DFT results

[r2SCAN] Ca3OsN3 in P6_3/m: average Bader charge of Ca = 1.41 e, average Bader charge of Os = 0.62 e, average Bader charge of N = -1.60 e